Calculated properties

Calculations on the band of the Si-O stretch of OH bonded to Si (mixed with the Si-O stretch of O bonded to Hf and Si; one mode per cell) at the reacting site before the step (O)2Hf(NEtMe)2* + H2O → (O)2Hf(NEtMe)(OH)* + HNEtMe (earlier: Hf(NEtMe)4 binds at O-H and loses NEtMe as HNEtMe, then the grafted group loses NEtMe as HNEtMe to another O-H) on amorphous SiO2 with a surface OH density of 4.1 nm⁻² (1.5 nm² per periodic cell) with PBEsol (remark: not checked against measurements; one small patch, and a learned potential made the glass; rough, from few k-points) yield an IR intensity per cell summed over both in-plane directions of 240 km/mol.